monoclinic InGaZnO4 (space group P2/m), S on the O site (S_O), with an ordered cation distribution, O site with local environment 2 Ga + 2 Zn, mean neighbour distance 2.03 Å, net spin moment 0 μB when the charge is +2 and 1 μB when it is +1, in a metastable geometry when it is +2 by hybrid DFT (HSE06) (remark: one charge is never the lowest (negative U); a lower electronic state was found; such values missed their lab check) => reorganisation energy λ for q = +2, starting at the q = +1 equilibrium geometry 1.75 eV
m-HfO2, pair made of N in an interstitial position and H in an interstitial position (N_i–H_i), spin magnetic moments of 1 and 0 μB in charge states +3 and +2, respectively, metastable in charge state +2 by HISS (remark: the pair isn't bound at some charges; such values missed their lab check) => reorganisation energy λ for q = +3, starting at the q = +2 equilibrium geometry 2.02 eV, HR factor, q = +3, starting at the q = +2 geometry 58, effective vibrational energy ħΩ of the charge +3 state along the +3/+2 configuration coordinate 32 meV, reorganisation energy λ for q = +2, starting at the q = +3 equilibrium geometry 2.09 eV, HR factor, q = +2, starting at the q = +3 geometry 41, effective vibrational energy ħΩ of the charge +2 state along the +3/+2 configuration coordinate 48 meV
4H-SiC, Ca on the Si site (Ca_Si), k configuration on the Si sublattice, M(q = -1) = 1 μ_B, M(q = -2) = 0 μ_B by DFT (r2SCAN) (remark: such values missed their lab check) => reorganisation energy λ for q = -1, starting at the q = -2 equilibrium geometry 0.26 eV, HR factor, q = -1, starting at the q = -2 geometry 4.8, effective vibrational energy ħΩ of the charge -1 state along the -1/-2 configuration coordinate 41 meV, reorganisation energy λ for q = -2, starting at the q = -1 equilibrium geometry 0.38 eV, HR factor, q = -2, starting at the q = -1 geometry 7.0, effective vibrational energy ħΩ of the charge -2 state along the -1/-2 configuration coordinate 47 meV
alpha-quartz SiO2 (space group P3221), Ir on the Si site (Ir_Si), total spin moment of 2 μB in the -1 charge state and 1 μB in the -2 charge state by DD-r2SCAN (remark: such values missed their lab check) => reorganisation energy λ for q = -1, starting at the q = -2 equilibrium geometry 1.18 eV, HR factor, q = -1, starting at the q = -2 geometry 35, effective vibrational energy ħΩ of the charge -1 state along the -1/-2 configuration coordinate 26 meV, reorganisation energy λ for q = -2, starting at the q = -1 equilibrium geometry 1.25 eV, HR factor, q = -2, starting at the q = -1 geometry 35, effective vibrational energy ħΩ of the charge -2 state along the -1/-2 configuration coordinate 28 meV
2H-MoSe2, Ta in an interstitial position (Ta_i) by r2SCAN+rVV10 with HSE06 band edges (remark: a lower state may be missing; unreliable, as a larger cell changes the relaxation energy greatly) => relaxation energy for hole capture in charge state -1 0.19 eV
wurtzite GaN (space group P63mc), P on the N site (P_N), total spin moment of 1 μB in the +1 charge state and 0 μB in the 0 charge state by DD-r2SCAN (remark: from an extrapolated curve; such values missed their lab check) => reorganisation energy λ for q = +1, starting at the q = 0 equilibrium geometry 0.33 eV, HR factor, q = +1, starting at the q = 0 geometry 7.3
beta-Si3N4, Nb on the Si site (Nb_Si), spin magnetic moments of 0 and 1 μB in charge states -3 and -4, respectively, metastable in charge state -3 by HISS (remark: one charge is never the lowest (negative U); an unsure charge correction; such values missed their lab check) => reorganisation energy λ for q = -3, starting at the q = -4 equilibrium geometry 0.80 eV, HR factor, q = -3, starting at the q = -4 geometry 15, effective vibrational energy ħΩ of the charge -3 state along the -3/-4 configuration coordinate 45 meV, reorganisation energy λ for q = -4, starting at the q = -3 equilibrium geometry 0.79 eV, HR factor, q = -4, starting at the q = -3 geometry 15, effective vibrational energy ħΩ of the charge -4 state along the -3/-4 configuration coordinate 44 meV
β-Ga2O3, N on the O site (N_O), O site type: 3 × Ga at mean 1.91 Å, spin polarization 0 μB at q = +3 and 1 μB at q = +2, metastable minimum used for q = +3 by hybrid DFT (HSE06) (remark: one charge is never the lowest (negative U); a lower electronic state was found; such values missed their lab check) => reorganisation energy λ for q = +3, starting at the q = +2 equilibrium geometry 1.39 eV, HR factor, q = +3, starting at the q = +2 geometry 37, effective vibrational energy ħΩ of the charge +3 state along the +3/+2 configuration coordinate 33 meV, reorganisation energy λ for q = +2, starting at the q = +3 equilibrium geometry 1.55 eV, HR factor, q = +2, starting at the q = +3 geometry 40, effective vibrational energy ħΩ of the charge +2 state along the +3/+2 configuration coordinate 34 meV
diamond-cubic Ge (space group Fd-3m), vacancy of Ge, net spin 1 μB at charge -1 and 2 μB at charge -2, in a metastable form at charge -1 by HISS (remark: the spin is unsure; such values missed their lab check) => reorganisation energy λ for q = -1, starting at the q = -2 equilibrium geometry 0.11 eV, HR factor, q = -1, starting at the q = -2 geometry 10, effective vibrational energy ħΩ of the charge -1 state along the -1/-2 configuration coordinate 11 meV, reorganisation energy λ for q = -2, starting at the q = -1 equilibrium geometry 0.12 eV, HR factor, q = -2, starting at the q = -1 geometry 11, effective vibrational energy ħΩ of the charge -2 state along the -1/-2 configuration coordinate 12 meV
bixbyite In2O3 (space group Ia-3), Ni on In's site, on the In site with 6 O neighbours at a mean 2.18 Å, net spin 0 μB at charge +1 and 1 μB at charge 0 by hybrid DFT (HSE06) (remark: a lower electronic state was found; such values missed their lab check) => reorganisation energy λ for q = +1, starting at the q = 0 equilibrium geometry 1.05 eV, HR factor, q = +1, starting at the q = 0 geometry 23, effective vibrational energy ħΩ of the charge +1 state along the +1/0 configuration coordinate 42 meV, reorganisation energy λ for q = 0, starting at the q = +1 equilibrium geometry 1.07 eV, HR factor, q = 0, starting at the q = +1 geometry 28, effective vibrational energy ħΩ of the charge 0 state along the +1/0 configuration coordinate 35 meV
monoclinic ZrO2 (space group P21/c), Os on Zr's site, net spin 3 μB at charge +1 and 2 μB at charge 0 by DFT (r2SCAN) (remark: such values missed their lab check) => reorganisation energy λ for q = +1, starting at the q = 0 equilibrium geometry 0.75 eV, HR factor, q = +1, starting at the q = 0 geometry 13, effective vibrational energy ħΩ of the charge +1 state along the +1/0 configuration coordinate 49 meV, reorganisation energy λ for q = 0, starting at the q = +1 equilibrium geometry 0.75 eV, HR factor, q = 0, starting at the q = +1 geometry 13, effective vibrational energy ħΩ of the charge 0 state along the +1/0 configuration coordinate 48 meV
cubic InP (space group F-43m), P monovacancy (V_P), total spin moment of 1 μB in the +2 charge state and 0 μB in the +1 charge state by hybrid DFT (HSE06) (remark: one charge is never the lowest (negative U); such values missed their lab check) => reorganisation energy λ for q = +1, starting at the q = +2 equilibrium geometry 0.65 eV
cubic C (space group Fd-3m), single vacancy (V_C), total spin moment of 1 μB in the +1 charge state and 0 μB in the 0 charge state by DFT (r2SCAN) (remark: the spin is unsure; may be a broken-symmetry spin state; such values missed their lab check) => reorganisation energy λ for q = +1, starting at the q = 0 equilibrium geometry 0.10 eV, HR factor, q = +1, starting at the q = 0 geometry 1.1, effective vibrational energy ħΩ of the charge +1 state along the +1/0 configuration coordinate 94 meV, reorganisation energy λ for q = 0, starting at the q = +1 equilibrium geometry 0.10 eV, HR factor, q = 0, starting at the q = +1 geometry 1.0, effective vibrational energy ħΩ of the charge 0 state along the +1/0 configuration coordinate 95 meV
diamond cubic Si (space group Fd-3m), pair made of a Zn substitutional and a C substitutional (Zn_Si–C_Si), total spin moment of 1 μB in the -1 charge state and 0 μB in the -2 charge state by hybrid DFT (HSE06) (remark: such values missed their lab check) => reorganisation energy λ for q = -1, starting at the q = -2 equilibrium geometry 0.14 eV, HR factor, q = -1, starting at the q = -2 geometry 6.2, effective vibrational energy ħΩ of the charge -1 state along the -1/-2 configuration coordinate 23 meV, reorganisation energy λ for q = -2, starting at the q = -1 equilibrium geometry 0.18 eV, HR factor, q = -2, starting at the q = -1 geometry 6.6, effective vibrational energy ħΩ of the charge -2 state along the -1/-2 configuration coordinate 27 meV
sinoite (Si2N2O), H in an interstitial position (H_i), total spin moment of 0 μB in the +1 charge state and 1 μB in the 0 charge state by HISS (remark: a lower electronic state was found; one charge is never the lowest (negative U); such values missed their lab check) => reorganisation energy λ for q = +1, starting at the q = 0 equilibrium geometry 5.43 eV
α-Al2O3, Ir on the Al site (Ir_Al), total spin moment of 1 μB in the -3 charge state and 0 μB in the -4 charge state by hybrid DFT (HSE06) (remark: one charge is never the lowest (negative U); an unsure charge correction; such values missed their lab check) => reorganisation energy λ for q = -3, starting at the q = -4 equilibrium geometry 1.92 eV, reorganisation energy λ for q = -4, starting at the q = -3 equilibrium geometry 1.86 eV